Simulation summary

## wurtzite AlN with 12.5% Sr and 12.5% Hf on the cation sublattice, 0 GPa, Al36Sr6Hf6N48 quasirandom supercell, single configuration
r2SCAN+rVV10 results
static dielectric constant in the c-plane, strain-clamped: 9.88
static dielectric constant along c at fixed strain: 11.63

## wurtzite GaN with 8.33% Mg and 8.33% Si on the cation sublattice, (0001) film, +2% epitaxial strain, one Ga40Mg4Si4N48 SQS supercell
r2SCAN+rVV10 results
remark: not checked against measurements
static dielectric constant in the c-plane, strain-clamped: 10.30
static dielectric constant along c at fixed strain: 10.84

## wurtzite ZnS with Cd on 4.17% of the cation sites, stress-free, one quasi-random Zn46Cd2S48 cell
DFT-LDA results
remark: not checked against measurements
static dielectric constant in the c-plane, strain-clamped: 8.54
static dielectric constant along c at fixed strain: 9.04
ε_∞ perpendicular to c: 6.09
ion-clamped dielectric constant parallel to c: 6.23

## Zn0.67Mg0.33O (wurtzite), Ga content 8.33% of cation sites, compensating cation vacancies 4.17% of cation sites, 0 GPa, Zn26Mg16Ga4O48 quasirandom supercell, single configuration
DFT-LDA results
remark: not checked against measurements
static dielectric constant in the c-plane, strain-clamped: 7.72
static dielectric constant along c at fixed strain: 9.48

## wurtzite GaN with Sr on 25% of the cation sites and Ti on 25% of the cation sites, stress-free, one quasi-random Ga24Sr12Ti12N48 cell
r2SCAN+rVV10 results
remark: not checked against measurements
static dielectric constant in the c-plane, strain-clamped: 13.10
static dielectric constant along c at fixed strain: 15.35